{"formula": "Sc2SiBSe", "sg": "P63/mmc", "case": "(11-22) surface", "xc": "r2SCAN", "work function [eV]": 3.62}